Q: What does r²SCAN+SOC give for a neutral indium vacancy (site 2 of 4) in In₂Al₂N₃Sb (Pm) (32-atom cell, from the pure elements) (remark: doubtful: it includes the strain energy of another functional's geometry)?
A: The formation energy is 1.10 eV.

Task: estimate the WC result for Mg₂SeS (P-4m2).
Answer: θD from elastic constants 281.6 K

Q: What does PET-OMat-S (machine-learned potential) give for Ta₂MoCrN₄ (P-6m2)?
A: The isotropic shear modulus μ (Hill approximation) is 183.7 GPa, the Young's modulus (Voigt–Reuss–Hill average) is 457.5 GPa, the C11 is 488.4 GPa, the C12 is 179.3 GPa, the C13 is 176.2 GPa and the C33 is 682.7 GPa.

Task: estimate the r²SCAN+rVV10 result for CoTeBr (C2/m) (remark: doubtful).
Answer: directional harmonic mean hole mass ⟨1/mh*⟩⁻¹ 1.901 m_0

Task: estimate the r2SCAN result for a neutral tin vacancy in Nb₅GaSn₂ (C2/c) (32-atom cell).
Answer: electronic DOS in a window of about ±0.4 eV centered on the Fermi energy 0.632 states/eV per atom

Q: What does r2SCAN give for a cadmium-for-zinc substitution (6-fold site) in NiZn₂O₄ (Imma) (1 in 8)?
A: The substitution energy is 1.69 eV.

Q: What does LDA give for CoNi₃Al₂ (P4mm)?
A: The electronic DOS in a window of about ±0.4 eV centered on the Fermi energy is 1.190 states/eV per atom and the largest local magnetic moment (spin contribution) is 0.000 μB.

Q: What does r2SCAN give for InAl₄As₄Sb (Imm2)?
A: The density ρ is 4.263 g/cm^3, the mean distance to the closest neighbouring atom is 2.509 Å and the average nearest-neighbor distance around In (CN = 4) is 2.688 Å.